Computed values

SevenNet-0 (machine-learned potential) run on Sn8Ni7Cu (P-3m1) finished: V/N = 17.6 Å3/atom
HSE06+D3 run on KrF3 (P2_1/c) finished: V/N = 17.7 Å3/atom